DFT results

| Crystal | Symmetry | System | Functional | Remark | Result | measured |
|---|---|---|---|---|---|---|
| Cd₂Co₂In₃Zr₄ | No. 10 | - | r2SCAN meta-GGA | - | formation energy -0.32 eV/atom | - |
| Ba₃O₇V₂ | No. 139 | - | r2SCAN+U+rVV10 | - | largest atomic moment 0.76 μB; magnetisation 0.00 T; lead of parallel spins over the best other order -53 meV per magnetic atom | - |
| CaHBr | P4/nmm | orbitals: Br Ca H | r2SCAN+rVV10 | - | exfoliation energy 16.9 meV/Å²; share of Br s at the top of a free layer's filled states 0.0 %; share of Br p at the top of a free layer's filled states 0.0 %; share of Ca s at the top of a free layer's filled states 0.0 %; share of Ca d at the top of a free layer's filled states 41 %; share of H s at the top of a free layer's filled states 59 % | - |
| CsP₃Zn₄ | No. 123 | - | r2SCAN+rVV10 | - | density 4.82 g/cm³; energy above competing phases -50 meV/atom; cohesive energy 2.68 eV/atom | - |
| Cd₂PtSr | No. 63 | - | r2SCAN meta-GGA | - | shear modulus 22 GPa; Young's modulus 59 GPa | - |
| HfIr2B2 | Cc | - | r2SCAN meta-GGA | - | bulk modulus 277 GPa | - |
| B₂Co₂N₃Y₃ | No. 139 | - | r2SCAN meta-GGA | - | largest atomic moment 0.11 μB; magnetisation 0.01 T; size of the spin polarisation at Fermi level 21 %; lead of parallel spins over the best other order 1 meV per magnetic atom | - |
| F₁₂K₄Ni₃ | No. 141 | - | r2SCAN+U | - | largest atomic moment 1.70 μB; magnetisation 0.00 T; lead of parallel spins over the best other order -51 meV per magnetic atom | - |
| Eu₃PbSe₄ | No. 47 | - | r2SCAN+rVV10 | the magnetic order is undecided | largest atomic moment 6.84 μB; magnetisation 1.07 T; size of the spin polarisation at Fermi level 100 %; lead of parallel spins over the best other order 3 meV per magnetic atom | - |
| LiBiF6 | P42/m | - | HSE06 hybrid DFT | - | theoretical least direct gap 5.43 eV | - |
| Ag₉F₄₂Lu₁₁ | No. 174 | - | HSE06 hybrid DFT | - | volume 12.8 Å³/atom | - |
| O₃SrTi | No. 108 | - | r2SCAN meta-GGA | - | density 5.10 g/cm³; energy above competing phases -47 meV/atom; cohesive energy 6.45 eV/atom | O3SrTi (isometric, Pm-3m): density = 5.13 g/cm³ (single crystal) |
| LaBiO2Cl2 | Pmma | - | r2SCANh | - | theoretical least direct gap 5.22 eV; density 6.46 g/cm³ | - |
| Fe2MnGa | Cmcm | - | r2SCAN meta-GGA | - | net magnetic moment 2.05 μB/atom | - |
| LiNaS₃Sn | No. 9 | - | r2SCAN meta-GGA | - | formation energy -1.01 eV/atom | - |
| K2BiIO6 | Fm-3m | - | DFT (PBE) | - | volume 15.3 Å³/atom | - |
| Lu2MgSe4 | P4122 | - | r2SCAN+rVV10 | - | shear modulus 33.7 GPa; Young's modulus 83.3 GPa | - |
| FeN₂W | No. 194 | - | r2SCAN meta-GGA | - | density 11.32 g/cm³; energy above competing phases -13 meV/atom; cohesive energy 5.96 eV/atom | - |
| Ba₂O₆SnW | No. 146 | - | r2SCAN meta-GGA | - | formation energy -2.51 eV/atom | - |
| AgLi₂Lu | No. 225 | - | r2SCAN meta-GGA | - | volume 18.5 Å³/atom | - |
| Cd₃CsLiO₄ | No. 6 | - | r2SCAN meta-GGA | - | density 6.20 g/cm³; energy above competing phases 32 meV/atom; cohesive energy 3.22 eV/atom | - |
| Ca₂CrO₆Sb | No. 11 | - | r2SCAN+U | - | volume 11.5 Å³/atom | - |
| CaMg₅N₄ | No. 164 | - | HSE06, on the structure from r2SCAN, of the electrons alone, at long wavelengths | - | refractive index in HSE06 2.220; birefringence in HSE06 0.113 | - |
| Be₂FeP₂ | No. 164 | - | DFT (PBE) | - | density 4.01 g/cm³; energy above competing phases 269 meV/atom; cohesive energy 4.00 eV/atom; states at Fermi level 0.16 per eV per atom | - |